DFT results

When the band of the Hf-O stretch of OH bonded to Hf (mixed with the torsion of OH bonded to Hf; one mode per cell) at the reacting site before the step O-H* + SiMe3Cl → O-SiMe3* + HCl on hydroxylated monoclinic HfO2(-111) slab carrying 2.3 bridging and 2.3 terminal OH groups per square nanometer (lateral cell size 1.3 nm²) is calculated with r²SCAN+rVV10 (remark: such values missed their lab check in r2SCAN+rVV10), the harmonic wavenumber is 536 cm-1.
When Be_Al in sapphire (Al2O3) (charge +1, C1 but nearly C3 symmetry, local vibrational mode: the highest of 2) is calculated with RPBE at r²SCAN's lattice (remark: its lab check passed, but had no case like this; may lie within the host's longitudinal optical band), the harmonic wavenumber is 912 cm-1.
When the band of the rock of CH3 bonded to N (the 4th highest in wavenumber of 5 such; 4 modes per cell) at the reacting site after the step O-H* + SiMe2(NMe2)2 → O-SiMe(NMe2)2* + CH4 on alpha-cristobalite SiO2 (101) surface carrying 4.9 × 10¹⁴ single silanols/cm² (lateral cell size 1.6 nm²) is calculated with r²SCAN+rVV10 (remark: such values missed their lab check in r2SCAN+rVV10; the product may have lower forms), the harmonic wavenumber (intensity-weighted mean) is 1107 cm-1 and the harmonic wavenumber with D in place of H is 843 cm-1.
We ran RPBE at r²SCAN's lattice on Te on Si's site next to interstitial O in diamond cubic Si [Fd-3m] (charge +2, C1 but nearly Cs symmetry, local vibrational mode: the 2nd highest of 2, mostly of atoms other than the defect's O) and found that its harmonic wavenumber (64-site cell, one k-point) is 621 cm-1.
We ran rev-vdW-DF2 on the band of the symmetric Hf-Cl stretch of Cl bonded to Hf (one mode per cell) at the reacting site after the step HfCl4 → HfCl3* + Cl* on Cu(111) (clean) (lateral cell size 0.9 nm²) (remark: such values missed their lab check in r2SCAN+rVV10; the product may have lower forms) and found that its harmonic wavenumber is 354 cm-1.
We ran r2SCAN on interstitial H next to interstitial H in Cu2O [Pn-3m] (charge 0, C1 symmetry, local vibrational mode: the 2nd highest of 6 found about its light atoms, mainly a stretch of Cu-H) (remark: the structure may be metastable in r2SCAN; the defect has a further local mode, which wasn't calculated; rough, as the stretch pulls hard on its neighbours) and found that its harmonic wavenumber is 1500 cm-1 and its harmonic wavenumber (D in place of H at both of the defect's H) is 1070 cm-1.
We ran ωB97X-D3(BJ) on gaseous MoO3 (name: molybdenum trioxide) and found that its harmonic wavenumber (mode 1 of 6 in ascending order) is 235 cm-1, its harmonic wavenumber (mode 2 of 6 in ascending order) is 344 cm-1, its harmonic wavenumber (mode 3 of 6 in ascending order) is 346 cm-1, its harmonic wavenumber (mode 4 of 6 in ascending order) is 1019 cm-1, its harmonic wavenumber (mode 5 of 6 in ascending order) is 1020 cm-1 and its harmonic wavenumber (mode 6 of 6 in ascending order) is 1064 cm-1.
We ran HSE06 at r²SCAN's lattice on a nearest-neighbor Fe_Ga–H_i pair in β-Ga2O3 [C2/m] (charge +1, at a 6-fold site of Ga, Cs symmetry, local vibrational mode: the 3rd highest of 3, a bend or wag of H across its bond to O) and found that its harmonic wavenumber is 1354 cm-1.
When N_i in beta-Si3N4 [P63/m] (charge 0, C1 but nearly Cs symmetry, local vibrational mode: the highest of 2, mainly a stretch of N-N) is calculated with PBEsol at r²SCAN's lattice, the harmonic wavenumber is 1512 cm-1.
We ran RPBE on a nearest-neighbor Si_B–H_i pair in hexagonal BN (at the measured lattice, charge 0, C3v symmetry, local vibrational mode: the only one, mainly a stretch of Si-H) and found that its harmonic wavenumber is 2492 cm-1.
We ran RPBE at r²SCAN's lattice on interstitial H in C [Fd-3m] (charge +1, C1 but nearly C2 symmetry, local vibrational mode: the highest of 2, an asymmetric C-H-C stretch) (remark: rough, as the stretch pulls hard on its neighbours) and found that its harmonic wavenumber (96-site cell, one k-point) is 2874 cm-1.
When gaseous POI2⁺ (singlet, cation of: diiodooxophosphorus) is calculated with ωB97X-D3(BJ), the harmonic wavenumber (mode 1 of 6 in ascending order) is 101 cm-1, the harmonic wavenumber (mode 2 of 6 in ascending order) is 249 cm-1, the harmonic wavenumber (mode 3 of 6 in ascending order) is 252 cm-1, the harmonic wavenumber (mode 4 of 6 in ascending order) is 322 cm-1, the harmonic wavenumber (mode 5 of 6 in ascending order) is 538 cm-1 and the harmonic wavenumber (mode 6 of 6 in ascending order) is 1381 cm-1.
We ran r²SCAN+rVV10 on the band of the bend of SiH bonded to two Ge (mixed with the bend of H bonded to two Si; the lower in wavenumber of 2 such; one mode per cell) at the reacting site after the step Cl* + H* → HCl(g) (with both atoms from the first of two neighbouring top atoms that aren't dimerised (SiH-Cl and SiH-H); each site atom also has an outer H) on otherwise H-covered Ge(001)-2×1, with its top layer of Si (2.6 nm² cell) (remark: the product may have lower forms) and found that its harmonic wavenumber is 397 cm-1 and its harmonic wavenumber with D in place of H is 285 cm-1.
When a nearest-neighbor B_Ga–Zn_Ga pair in wurtzite GaN (charge -1, C1 symmetry, local vibrational mode: the 2nd highest of 8) is calculated with r2SCAN (remark: may lie within the host's longitudinal optical band), the harmonic wavenumber is 763 cm-1 and the harmonic wavenumber (¹⁰B in place of ¹¹B at the defect's B) is 774 cm-1.
When Al on Zn's site next to N on O's site in wurtzite ZnO [P63mc] (charge 0, Cs symmetry, local vibrational mode: the 2nd highest of 9) is calculated with RPBE at r²SCAN's lattice (remark: its lab check passed, but had no case like this), the harmonic wavenumber is 661 cm-1.
When gaseous VI2 (name: vanadium diiodide) is calculated with ωB97X-D3(BJ), the harmonic wavenumber (mode 1 of 4 in ascending order) is 30 cm-1, the harmonic wavenumber (mode 2 of 4 in ascending order) is 34 cm-1, the harmonic wavenumber (mode 3 of 4 in ascending order) is 154 cm-1 and the harmonic wavenumber (mode 4 of 4 in ascending order) is 359 cm-1.